Within rev-vdW-DF2, Sn₂SSeTe₂ (P3m1) is found to have a DOS near E_F (about ±0.2 eV) of 0.558 states/eV per atom.
Within PBE, AgCu₃Pd₂Sn₂ (R3m) is found to have a DOS near E_F (about ±0.2 eV) of 0.328 states/eV per atom.
Within r2SCAN+rVV10, Zr₂S₂SeTe (P3m1) is found to have a DOS near E_F (about ±0.2 eV) of 0.212 states/eV per atom.
Within WC, a sheet of TaMoSe3Te is found to have a DOS near E_F (about ±0.2 eV) of 0.561 states/eV per atom.
Within PBEsol, InGaNSb (P3m1) (biaxial ε_∥ = -3%, (0001) plane) is found to have a DOS near E_F (about ±0.2 eV) of 0.280 states/eV per atom and a mean in-plane stress σ_∥ (positive = tensile) of -3.371 GPa.
Within r2SCAN+rVV10, molybdenum monophosphide (P-6m2) (at p = 4.5 GPa) is found to have a DOS near E_F (about ±0.2 eV) of 0.353 states/eV per atom, a ⟨v_F⟩ of 6.677 10⁵ m/s, a free-carrier plasma energy averaged over all directions of 5.644 eV, an unscreened plasma energy in the basal plane of 5.315 eV, a Drude plasma frequency for light polarized along c of 6.252 eV and a product of resistivity and electron mean free path, averaged over directions of 11.29 10⁻¹⁶ Ω m².
Hf₂S₃Se (Cm) (fixed Mo₂S₃Se cell) was studied in PBE+D3(BJ), where its DOS near E_F (about ±0.2 eV) equals 0.359 states/eV per atom.
Within PBE, YTaTe₄ (P-6m2) (at p = 1.5 GPa) is found to have a DOS near E_F (about ±0.2 eV) of 0.936 states/eV per atom.
alpha-elemental tin (biaxial ε_∥ = +0.75%, (001) plane) was studied in PBEsol, where its DOS near E_F (about ±0.2 eV) equals 0.076 states/eV per atom, its total energy per atom referenced to zero strain equals 0.695 meV/atom and its mean in-plane stress σ_∥ (positive = tensile) equals 0.423 GPa.
Within r2SCAN, ZrTiSi₂ (Cmmm) is found to have a DOS near E_F (about ±0.2 eV) of 0.495 states/eV per atom.
BaSb₂ (P2₁/m) (+3% uniaxial deformation along [010], cell otherwise fixed) was studied in PBE (remark: doubtful), where its DOS near E_F (about ±0.2 eV) equals 0.173 states/eV per atom.
Within PBEsol, titanium monosilicide (Cmmm) is found to have a DOS near E_F (about ±0.2 eV) of 0.570 states/eV per atom and a ⟨v_F⟩ of 4.661 10⁵ m/s.
Within LDA, Sr₂TiNbO₆ (P4/mmm) is found to have a DOS near E_F (about ±0.2 eV) of 0.193 states/eV per atom.
Hf₆NiSb₂ (P-62m) (biaxial ε_∥ = +1%, (0001) plane) was studied in rev-vdW-DF2, where its DOS near E_F (about ±0.2 eV) equals 0.559 states/eV per atom.
Within PBE, MgCuAl₂ (Cmcm) ([100], [010] shear strain component = +2.25%) is found to have a DOS near E_F (about ±0.2 eV) of 0.275 states/eV per atom, a total energy per atom referenced to zero strain of 0.924 meV/atom and a shearing stress of 0.772 GPa.
TaWS₂Se₂ (P3m1) (biaxial ε_∥ = -2.4%, (0001) plane) was studied in vdW-DF-cx, where its DOS near E_F (about ±0.2 eV) equals 0.441 states/eV per atom.
BaSnZrNbO6 (P4mm) was studied in PBE, where its DOS near E_F (about ±0.2 eV) equals 0.296 states/eV per atom.
AgAlOSe (Pmm2) was studied in PBE+D3(BJ), where its DOS near E_F (about ±0.2 eV) equals 0.129 states/eV per atom.
Within r2SCAN, LiLaCdSb₂ (Pmmm) (at p = 5 GPa) is found to have a DOS near E_F (about ±0.2 eV) of 0.336 states/eV per atom.
Au₂Br₃ (R-3c) was studied in PW91, where its DOS near E_F (about ±0.2 eV) equals 0.826 states/eV per atom.
RhNiAl₂ (P4/mmm) (biaxial ε_∥ = -2.4%, (001) plane) was studied in PBE, where its DOS near E_F (about ±0.2 eV) equals 0.375 states/eV per atom and its ⟨v_F⟩ equals 5.234 10⁵ m/s.
SrNiSnH (P4/nmm) (biaxial ε_∥ = -2.4%, (100) plane) was studied in vdW-DF2, where its DOS near E_F (about ±0.2 eV) equals 0.345 states/eV per atom.
Within r2SCAN, ScTiCu₂ (P4/mmm) is found to have a DOS near E_F (about ±0.2 eV) of 0.854 states/eV per atom, a ⟨v_F⟩ of 2.982 10⁵ m/s, a spin polarization around the Fermi energy of 25.72 % and a largest atomic spin magnetic moment of 0.473 μ_B.
A two-dimensional structure of VSnSe₄ (uniaxial strain of +1% in the sheet plane, transverse to the shortest primitive vector, no Poisson relaxation) was studied in PBEsol, where its DOS near E_F (about ±0.2 eV) equals 0.469 states/eV per atom, its total energy per atom referenced to zero strain equals 0.673 meV/atom and its 2D uniaxial stress σ (positive in tension) equals 0.671 N/m.